{"formula": "PbSn₀.₇₅Ti₀.₂₅O₃–calcium stannate heterointerface grown on PbSn₀.₇₅Ti₀.₂₅O₃(001)", "xc": "a dielectric-dependent hybrid+SOC", "barrier height for holes going from the first layer to the second layer [eV]": 1.24, "calculated band gap of the first layer [eV]": 3.45, "calculated band gap of the second layer [eV]": 4.61}
{"formula": "Fm-3m VN(100) on Fm-3m NaBr(100)", "xc": "r2SCAN+rVV10 with HSE06 band edges", "remark": "this method failed a lab check: a barrier's change between two metals on one substrate", "φBn [eV]": 1.57, "φBp [eV]": 3.77}
{"formula": "cubic cobalt(110)/cubic copper(I) iodide (110) interface", "xc": "r2SCAN+rVV10", "remark": "this method failed a lab check: work of separation", "ideal work of separation (W_sep) [J m-2]": 1.54}
{"formula": "Ta2Co", "sg": "I4/mcm", "case": "partner: MgO(001)", "xc": "DFT-r2SCAN", "Wad on MgO(001) (r2SCAN) [J m-2]": 1.46, "r2SCAN adhesion-to-cohesion ratio on the (001) surface of MgO": 0.24}
{"formula": "orthorhombic gadolinium aluminate (001)/orthorhombic yttrium orthoferrite (100) heterostructure, lattice match 2", "xc": "r2SCAN+rVV10 with HSE06 band edges", "remark": "4f levels left out", "barrier height for holes going from the film to the substrate [eV]": -0.805, "barrier height for electrons going from the substrate to the film [eV]": 2.40}
{"formula": "hexagonal tantalum disilicide (10-11)/hexagonal aluminum nitride (10-10) interface", "xc": "r2SCAN+rVV10", "remark": "this method failed a lab check: work of separation", "ideal work of separation (W_sep) [J m-2]": 2.09}
{"formula": "cubic strontium titanate (100)/trigonal lanthanum oxysulfide (01-11) interface", "xc": "r2SCAN+rVV10", "ideal work of separation (W_sep) [J m-2]": 1.54, "shortest interatomic distance across the interface [Å]": 1.96, "interface dipole [eV]": 0.790}
{"formula": "trigonal CaO₂H₂(0001)/cubic thorium dioxide (111) interface", "xc": "r2SCAN+rVV10", "ideal work of separation (W_sep) [J m-2]": 0.681, "shortest interatomic distance across the interface [Å]": 1.62, "interface dipole [eV]": -1.31}
{"formula": "cubic zinc gallate (110)/cubic zinc selenide (110) interface", "xc": "r2SCAN+rVV10", "ideal work of separation (W_sep) [J m-2]": 1.00, "shortest interatomic distance across the interface [Å]": 1.97, "interface dipole [eV]": -0.105}
{"formula": "tetragonal V₃B₂(100)/trigonal barium antimonate (11-20) interface", "xc": "r2SCAN+rVV10", "shortest interatomic distance across the interface [Å]": 1.89, "interface dipole [eV]": -0.353}
{"formula": "cubic Gd₃ZrO", "sg": "Pm-3m", "xc": "DFT-r2SCAN", "r²SCAN adhesion energy per unit area on magnesium (0001) [J m-2]": 1.58, "adhesion-to-cohesion ratio for contact with magnesium (0001) at the r²SCAN level": 1.29}
{"formula": "cubic strontium fluoride (110)/trigonal silica(10-11) heterostructure, lattice match 2", "xc": "r2SCAN+rVV10 with HSE06 band edges", "barrier height for electrons going from the substrate to the film [eV]": -0.291}